{"formula": "BaSr2As2", "sg": "P-3m1", "xc": "r²SCAN and r²SCAN+rVV10", "highest infrared-active longitudinal optical mode frequency [1/cm]": 198}
{"formula": "molybdenum sulfide selenide", "sg": "P-3m1", "case": "hole transport", "xc": "HSE06+SOC", "thermoelectric power (TEP) at 300 K with doping of 1e+18 per cubic centimetre [uV/K]": 481, "thermoelectric power (TEP) at 300 K with doping of 1e+19 per cubic centimetre [uV/K]": 286, "thermoelectric power (TEP) at 300 K with doping of 1e+20 per cubic centimetre [uV/K]": 115, "thermoelectric power (TEP) at 300 K with doping of 1e+21 per cubic centimetre [uV/K]": 18}
{"formula": "MgCs2H4", "sg": "I4/mmm", "case": "at 300 K", "xc": "r²SCAN", "median speed of heat-carrying phonons along the lowest-κ direction [km/s]": 0.83, "median relaxation time τ of the heat carriers in the most thermally resistive direction [ps]": 31}
{"formula": "CuPt-ordered InAs0.5P0.5", "sg": "R3m", "case": "hole transport", "xc": "r²SCAN+SOC", "remark": "The undoped crystal's own electrons and holes change the coefficient by 10 μV/K or more up to 10¹⁸ per cm³ at 600 K and up to 10¹⁹ at 900 K, and the second set's often at heavier doping and lower temperature too. Those values, of which some even have their sign reversed, hang on the gap, and on giving electrons and holes the same relaxation time. r2SCAN usually makes a gap too narrow. HSE06 gives these bands a gap of 0.74 eV", "thermoelectric power (TEP) at 600 K with doping of 1e+18 per cubic centimetre [uV/K]": 518, "thermoelectric power (TEP) at 600 K with doping of 1e+19 per cubic centimetre [uV/K]": 363, "thermoelectric power (TEP) at 600 K with doping of 1e+20 per cubic centimetre [uV/K]": 195, "thermoelectric power (TEP) at 600 K with doping of 1e+21 per cubic centimetre [uV/K]": 79}